PET-OMat-S (machine-learned potential) run on orthorhombic CaPtP (Pmc2_1) finished: heat of formation = -1.12 eV atom⁻¹
PBEsol run on rhombohedral In6AlAs7 (R3m) finished: heat of formation = -0.22 eV atom⁻¹
PBEsol run on PbCd6S7 (R3m) finished: heat of formation = -0.56 eV atom⁻¹
r2SCAN-L run on monoclinic InAl3N3Sb (Cm) (remark: doubtful: it includes the strain energy of another functional's geometry) finished: heat of formation = -0.74 eV atom⁻¹
PBEsol run on Fr2ZrH6 (P-3m1) finished: heat of formation = -0.02 eV atom⁻¹
RPA@r2SCAN run on cubic RuPtNiAl (F-43m) (remark: doubtful: it includes the strain energy of another functional's geometry) finished: heat of formation = -0.19 eV atom⁻¹
MACE-MPA-0 (machine-learned potential) run on V3Cr2C2N3 (R3m) finished: heat of formation = -0.60 eV atom⁻¹
PBEsol run on hexagonal ScLuZr6 (P-6m2) finished: heat of formation = -0.01 eV atom⁻¹
r2SCAN run on tetragonal MnCu4S5 (I-4) finished: heat of formation = -0.45 eV atom⁻¹
r2SCAN run on monoclinic ordered Sn0.5Ge0.5Se (C2/m) finished: heat of formation = -0.26 eV atom⁻¹
MS-B86bl run on Pt2Ni3CuAl6 (Amm2) (remark: doubtful: it includes the strain energy of another functional's geometry) finished: heat of formation = -0.74 eV atom⁻¹
HSE06 run on rhombohedral B5AlN4P2 (R3) (remark: doubtful: it includes the strain energy of another functional's geometry) finished: heat of formation = -0.63 eV atom⁻¹
MACE-MPA-0+D3(BJ) (machine-learned potential) run on tetragonal GdSbO4 (I4_1/a) finished: heat of formation = -2.57 eV atom⁻¹
r2SCAN run on orthorhombic Pd2Ag2Sn3 (Amm2) (remark: doubtful: it includes the strain energy of another functional's geometry) finished: heat of formation = -0.06 eV atom⁻¹
SevenNet-0 (machine-learned potential) run on Y2AuPt3 (P4mm) finished: heat of formation = -0.98 eV atom⁻¹
vdW-DF2 run on trigonal GaGeSb (P-3m1) finished: heat of formation = -0.07 eV atom⁻¹
LDA run on hexagonal MgScAu (P-62m) (remark: doubtful: it includes the strain energy of another functional's geometry) finished: heat of formation = -0.65 eV atom⁻¹
r2SCAN+SOC run on trigonal Ti6PdSn (P3) (remark: doubtful: it includes the strain energy of another functional's geometry) finished: heat of formation = -0.36 eV atom⁻¹
rev-vdW-DF2 run on triclinic CrOBrCl3 (P1) finished: heat of formation = -0.96 eV atom⁻¹
LAK run on hexagonal BaCaPH (P6_3mc) finished: heat of formation = -1.04 eV atom⁻¹
SOGGA11 run on monoclinic Zr2Ni2Cu (C2/c) (remark: doubtful: it includes the strain energy of another functional's geometry) finished: heat of formation = -0.32 eV atom⁻¹
SCAN run on tetragonal GaBN2 (P-4m2) (remark: doubtful: it includes the strain energy of another functional's geometry) finished: heat of formation = -0.58 eV atom⁻¹
HSE06 run on orthorhombic Nb6MoOs (Pmmm) (remark: doubtful: it includes the strain energy of another functional's geometry) finished: heat of formation = -0.23 eV atom⁻¹
r2SCAN+rVV10 run on Y3Ni4Si4 (Immm) finished: heat of formation = -0.81 eV atom⁻¹
SOGGA run on monoclinic Zr4Cd (C2/m) finished: heat of formation = -0.04 eV atom⁻¹
vdW-DF2 run on trigonal Cs2LiCrH6 (P-3m1), ferromagnetic configuration (remark: doubtful: it includes the strain energy of another functional's geometry) finished: heat of formation = -0.47 eV atom⁻¹
r2SCAN run on tetragonal CoAlSn (I4mm) finished: heat of formation = 0.16 eV atom⁻¹
PBEsol run on tetragonal Cs2TlCl5 (I4mm) finished: heat of formation = -1.43 eV atom⁻¹
r2SCAN run on rhombohedral ordered In0.6Ga0.4As0.4Sb0.6 (R3m) finished: heat of formation = -0.21 eV atom⁻¹
PBEsol run on tetragonal Rb2Sc2P2S (I4/mmm) finished: heat of formation = -1.02 eV atom⁻¹
r2SCAN run on monoclinic CdBr3 (C2) (remark: doubtful: it relaxed to a cell whose proportions differ from the given one's by over 8%) finished: heat of formation = -0.87 eV atom⁻¹
r2SCAN run on MoWIr4Ga2 (P4/mmm) finished: heat of formation = -0.42 eV atom⁻¹